ωB97M-V/SMD//B3LYP-D4 with no outer waters predicts that the [Bi(H2PO4)(H2O)7]²⁺ complex in water (square antiprismatic, singlet, ligand bound by 1 phosphoryl O, protonated at phosphoryl O ×2; ligand, in any protonation state: phosphate) has a highest occupied MO energy of -10.695 eV, an orbital energy of the possibly diffuse LUMO of 0.435 eV, a continuum-model energy of solvation of -976.7 kJ mol⁻¹ and a dipole moment about the center of mass of 16.58 D. r2SCAN+rVV10 predicts that a (101) superlattice of rutile TiO2 and GeO2 (1 and 1 cation planes in turn, stress-free, space group P21/c) (remark: not checked against measurements) has an avg. bond distance for Ti of 1.951 Å, a min. Ti bond length of 1.934 Å, an effective coordination number (ECoN) of Ti of 6, a maximum displacement of titanium atoms from their ideal sites of 0.00 Å, an avg. bond distance for Ge of 1.896 Å and a min. Ge bond length of 1.875 Å. r2SCAN+rVV10//rev-vdW-DF2 gives the reaction SiH3OCH(CH2N(CH3)2)(CH3)* → dmap* + SiH3* on Si-terminated NiSi2(111) (dmap: 1-dimethylamino-2-propoxide) (remark: the same calculation in rev-vdW-DF2 missed its lab check; it probably has a faster way to split) an Ea from the adsorbed reactant of 0.47 eV and an ETS − E(gas-phase reactant) of -0.53 eV. GGA-PBEsol gives the Y vacancy on Al/Y-terminated C15 Al2Y(110) (unreconstructed, termination with the lowest surface energy) (remark: not checked against measurements; this ideal face wouldn't be stable in equilibrium) an effective formation energy (stoichiometric bulk reference, 300 °C) of 0.52 eV. harmonic transition-state theory on RPBE//rev-vdW-DF2 predicts that the reaction SiOH* → OH* + Si* on Mo(321) has a 200 °C forward rate constant, log10(k/s⁻¹) of 10.8, a 300 °C forward rate constant, log10(k/s⁻¹) of 11.1, a 400 °C forward rate constant, log10(k/s⁻¹) of 11.4 and a log10 of the backward rate constant in site⁻¹ s⁻¹ at 300 °C and unit coverages of 2.4. scalar-relativistic r2SCAN gives an isolated pair of neutral Ga and Au atoms (lowest electronic state found, positive if the Au end is positive) a dipole moment at R = 0.35 Å of 0.47 D, a dipole moment at R = 0.4 Å of -0.61 D, a dipole moment at R = 0.45 Å of -3.07 D, a dipole moment at R = 0.5 Å of -4.36 D, a dipole moment at R = 0.6 Å of -3.35 D and a dipole moment at R = 0.7 Å of -2.47 D. r2SCAN+rVV10 gives t-phase ZrO2 (P42/nmc) with 6.25% Al (cation-site basis) and 1.56% compensating O vacancies (O-site basis) (epitaxially strained to the (111) plane of the polar phase at +2% biaxial strain, in its own lowest-energy orientation, single Zr30Al2O63 SQS) (remark: not checked against measurements; the tetragonal cell is distorted, and is tetragonal only on average) a minimum pseudocubic lattice parameter of 5.094 Å, an intermediate pseudocubic lattice parameter of 5.099 Å and a largest pseudocubic lattice parameter of 5.235 Å. r2SCAN-D4//PBE0-D3(BJ) gives the gas-phase reaction CH2CHI → C2H2 + HI (remark: not checked against measurements) a ΔH_298K of reaction of 144.2 kJ mol⁻¹. B2GP-PLYP-D3(BJ)//ωB97X-D3(BJ) gives the gas-phase DEA reaction e⁻ + MnO → Mn + O⁻ (remark: not checked against measurements) a 0 K thermochemical threshold energy of 1.84 eV. HSE06-D3(BJ)//r2SCAN+rVV10 with a CCSD(T) cluster correction gives the etch step (*O)3SiCl + HF(g) → (*O)3SiF + HCl(g) (HF replacing Cl) on (101) surface of α-cristobalite SiO2 with 4.9 chlorine atoms per square nanometer (1.63 nm² slab model) (remark: not checked against measurements) a binding energy of the reactant to the surface (negative if bound) of -0.16 eV, a ΔE_rxn with reactants and products at infinite separation of -0.52 eV, an energy of the adsorbed products relative to the separated reactants of -0.72 eV and a desorption energy of the gas-phase product of 0.20 eV. HSE gives a Hf atom (bonded to 6 O at 2.11 to 2.34 Å; 2.0 Å from the defect's centre; 4.0 Å into the orthorhombic Hf0.5Zr0.5O2 from the interface) at an O vacancy (charge 0; 3.0 Å into the orthorhombic Hf0.5Zr0.5O2 from the interface) in a stack of Hf0.5Zr0.5O2 (orthorhombic, (100) orientation) on SiO2 (amorphous) (remark: one small model of the interface; the alloy is an ordered stand-in) a ground-state intrinsic atomic orbital charge q_IAO of Hf of 1.29 e. rev-vdW-DF2 gives Pt(CH3)Cp adsorbed on Si-terminated PtSi(011) (axes b < a < c) (remark: the surface itself rearranges) a net QTAIM charge on the adsorbate of -1.42 e, a work function change upon adsorption at one adsorbate per 1.58 nm² of -0.52 eV and a maximum harmonic vibrational wavenumber of the adsorbate of 3106 cm⁻¹.